CaIr2Zn4 in I4/mmm, (101) surface plane, 8.2 Å thick film / LDA / DOS near EF (about ±0.2 eV): 0.534 states/eV per atom
Ti5Co4Al in P4/mmm, (110) surface plane, 4.1 Å thick film / r2SCAN (remark: doubtful) / DOS near EF (about ±0.2 eV): 0.640 states/eV per atom / spin polarisation near the Fermi level: -0.84 % / highest spin magnetic moment among all atomic sites: 1.241 μ_B